crystal  system  method  remark  charge state with minimum formation energy at the Al$_{0.25}$Ga$_{0.75}$N VBM [e]  most stable defect charge when the Fermi energy is at the bottom of the Al$_{0.25}$Ga$_{0.75}$N conduction band [e]
V_O–N pair near the Al$_{2}$O$_{3}$/Al$_{0.25}$Ga$_{0.75}$N(0001) heterointerface  1.1 Å into the amorphous Al2O3 from interface 2, the N face, (000-1), of Al0.25Ga0.75N against Al2O3  r2SCAN  one site in one model; shallow levels aren't counted  1  -1
an N dangling bond (backed by two Si) near the interface of Si3N4 on the polar faces of Al0.25Ga0.75N  5.3 Å into the amorphous Si3N4 from interface 1, the metal face, (0001), of Al0.25Ga0.75N against Si3N4  HSE06  one site in one model; shallow levels aren't counted  1  -1